Simulation summary

DFT-LDA predicts that a (110)-oriented cubic CoMoSi surface [F-43m] (7.8 Å thick film) has an electron affinity χ of 4.8 eV.
PBEsol+D3(BJ) predicts that a two-dimensional (2D) nanosheet of monoclinic Ga2SeS [Cm] (N = 2 layers) (remark: doubtful) has an electron affinity χ of 3.8 eV.
r2SCAN meta-GGA predicts that a (010)-oriented monoclinic Cd2PbSe3 surface [C2/c] (18.5 Å thick film) has an electron affinity χ of 4.1 eV.
LAK gives the (110) surface of BeSiSb2 [I-42d] (12.3 Å film) an electron affinity χ of 4.6 eV.
TASK predicts that the (110) surface of SrCaSn [F-43m] (10.9 Å film) has an electron affinity χ of 1.8 eV.
HSE06 hybrid DFT gives a (110)-oriented cubic K2RbP surface [Fm-3m] (11.2 Å thick film) an electron affinity χ of 1.8 eV.
DFT (PBEsol) predicts that a (11-20)-oriented rhombohedral Ge2STe surface [R3m] (4.0 Å thick film) has an electron affinity χ of 4.0 eV.
HSE12s predicts that In substituting for Al in a sheet of AlAsSiS (1 in 12) (remark: doubtful) has an electron affinity χ of 3.9 eV.
HSE06 hybrid DFT gives the (110) surface of AcOH [F-43m] (4.1 Å film) an electron affinity χ of 0.9 eV.
MS2 gives a (0001) film of Ge3N4 (about 8 Å thick) an electron affinity χ of 5.1 eV.
WC gives the (100) surface of Ag2S3 [Fdd2] (6.0 Å film) an electron affinity χ of 4.7 eV.
vdW-DF3-opt1 predicts that a (100)-oriented tetragonal Cd2Rb3Cl7 surface [I4/mmm] (7.8 Å thick film) has an electron affinity χ of 3.6 eV.
vdW-DF2 gives a (010)-oriented orthorhombic BeGeN2 surface [Pna21] (11.8 Å thick film) an electron affinity χ of 3.9 eV.
HSEsol predicts that a (010)-oriented monoclinic Au2ThK2Te4 surface [C2/m] (9.1 Å thick film) has an electron affinity χ of 3.2 eV.
DFT (PBEsol) predicts that a thin (10-10)-oriented layer of Zn2MgO3 (film thickness ~10 Å, {211}-oriented with respect to the parent cubic axes, Sn in place of the outermost Zn) has an electron affinity χ of 4.2 eV.
DFT (PBEsol) predicts that a (110)-oriented tetragonal Sn2Pb3S3Se2 surface [I4mm] (11.8 Å thick film) has an electron affinity χ of 3.5 eV.